Simulation summary

According to r2SCAN+rVV10, calcium telluride (CaTe₃) (space group I4/mmm) has a D_calc of 5.44 g/cm³, a cohesive energy of 3.33 eV atom⁻¹ and a Fermi-level density of states of 0.189 per eV per atom.

According to r2SCAN+rVV10, intermetallic TiIrGa (space group P6₃/mmc) has a D_calc of 11.75 g/cm³, an energy relative to competing phases of 100 meV/atom, a cohesive energy of 5.94 eV atom⁻¹ and a Fermi-level density of states of 0.42 per eV per atom.

At the r2SCAN+rVV10 level, Li₃Pa₇P₆S₁₀ (space group P1) shows a D_calc of 6.18 g/cm³ and a cohesive energy of 5.49 eV atom⁻¹.

At the r2SCAN+rVV10 level, SnSb₂Te (space group R3m) shows a D_calc of 6.41 g/cm³, an energy relative to competing phases of 18 meV/atom, a cohesive energy of 3.01 eV atom⁻¹ and a Fermi-level density of states of 0.04 per eV per atom.

According to r2SCAN, intermetallic Ca₂Cu (space group Pnma) has a D_calc of 2.60 g/cm³, an energy relative to competing phases of -6 meV/atom, a cohesive energy of 2.77 eV atom⁻¹ and a Fermi-level density of states of 0.68 per eV per atom.

At the PBEsol level, intermetallic KSr₂Cu (space group P-3m1) shows a D_calc of 2.60 g/cm³ and a Fermi-level density of states of 0.84 per eV per atom.

At the r2SCAN level, GeF₃ (space group P2₁/c) shows a D_calc of 3.81 g/cm³, an energy relative to competing phases of -1 meV/atom and a cohesive energy of 4.06 eV atom⁻¹.

According to PBEsol, intermetallic CaAgCd (space group Pnma) has a D_calc of 6.17 g/cm³ and a Fermi-level density of states of 0.47 per eV per atom.